crystal & space group & system & method & remark & result \\
\hline
HfTa3N6 & P21/m & - & PBEsol & - & density of states within about 0.4 eV of the Fermi level 0.219 states/eV per atom \\
LaCuAuGe2 & I-4m2 & - & r2SCAN & - & density of states within about 0.4 eV of the Fermi level 0.264 states/eV per atom \\
Hf5Te8 & C2/m & neutral B in an interstitial position (B_{i}), calculated in a cell of 26 atoms & HSE06 & - & density of states within about 0.4 eV of the Fermi level 0.337 states/eV per atom \\
Nb8Sn & I4/mmm & - & vdW-DF3-opt1 & - & density of states within about 0.4 eV of the Fermi level 1.075 states/eV per atom \\
CaRuB & P4/nmm & neutral B vacancy, 24-atom cell & HSE06 & - & density of states within about 0.4 eV of the Fermi level 0.517 states/eV per atom \\
Ta4TiC5 & R-3m & - & HSE06 & - & density of states within about 0.4 eV of the Fermi level 0.253 states/eV per atom \\
La2YSb2 & P4/mbm & neutral C in an interstitial position (C_{i}), calculated in a cell of 30 atoms & r2SCAN+SOC & - & density of states within about 0.4 eV of the Fermi level 0.692 states/eV per atom \\
Nb3B4 & C2/m & - & TM & - & density of states within about 0.4 eV of the Fermi level 0.302 states/eV per atom \\
Sr2PtPd3 & R-3m & neutral H interstitial, 24-atom cell & OFR2 & - & density of states within about 0.4 eV of the Fermi level 0.461 states/eV per atom \\
HfTiGa2 & P4/mmm & - & SCAN+rVV10 & - & density of states within about 0.4 eV of the Fermi level 0.614 states/eV per atom \\
Ag5Zn2Ga4 & P-1 & - & LDA & - & density of states within about 0.4 eV of the Fermi level 0.277 states/eV per atom \\
YCu2O4 & I41/a & - & MGGAC & - & density of states within about 0.4 eV of the Fermi level 0.216 states/eV per atom; spin polarisation near the Fermi level 98.55 %; largest spin moment on one atom 0.370 μB \\
NbW3SSe7 & Pm & neutral W-site vacancy (V_{W}) (site 3 of 3), calculated in a cell of 24 atoms & HISS & - & density of states within about 0.4 eV of the Fermi level 0.226 states/eV per atom \\
ordered NbAs0.375P0.625 & Pmm2 & Ta replacing Nb (Ta_{Nb}) (site 8 of 8), with 6.25% tantalum & r2SCAN-L & - & density of states within about 0.4 eV of the Fermi level 0.282 states/eV per atom \\
Ti12Sn3Pb & Imm2 & - & HSE06 & - & density of states within about 0.4 eV of the Fermi level 0.722 states/eV per atom \\
Cu2GaAl3 & P-4m2 & - & r2SCAN+rVV10+SOC & - & density of states within about 0.4 eV of the Fermi level 0.266 states/eV per atom \\
SrZn2 & P63/mmc & - & r2SCAN & - & density of states within about 0.4 eV of the Fermi level 0.486 states/eV per atom \\
Hf3Fe4In & C2/m & - & r2SCAN+rVV10 & - & density of states within about 0.4 eV of the Fermi level 0.911 states/eV per atom \\
CaAu2In2 & P-1 & - & HSE06 & - & density of states within about 0.4 eV of the Fermi level 0.243 states/eV per atom \\
Fe4PdPtNi10 & P2/m & - & r2SCAN & - & density of states within about 0.4 eV of the Fermi level 0.656 states/eV per atom; spin polarisation near the Fermi level -58.05 %; largest spin moment on one atom 3.227 μB; energy of mixing from Fe2PdNi5 and Fe2PtNi5 in the Pbam structure 0.056 meV/atom \\
TiIrSi & P31m & neutral Ti-site vacancy (V_{Ti}), calculated in a cell of 27 atoms & rev-vdW-DF2 & doubtful: the average over energy may be far from the value at the Fermi level itself, and can even change the other way & density of states within about 0.4 eV of the Fermi level 0.589 states/eV per atom \\
La5TlSe2S2 & Cm & - & PBEsol & - & density of states within about 0.4 eV of the Fermi level 0.505 states/eV per atom; energy of mixing from La5TlSe4 and La5TlS4 in the I4/m structure 5.976 meV/atom \\
Sn5Se7 & C2/m & Bi replacing Sn (Bi_{Sn}) (site 3 of 3), with 10% bismuth & r2SCAN & - & density of states within about 0.4 eV of the Fermi level 0.262 states/eV per atom \\
BaPtGaSn2 & I4mm & - & LDA+U & - & density of states within about 0.4 eV of the Fermi level 0.361 states/eV per atom \\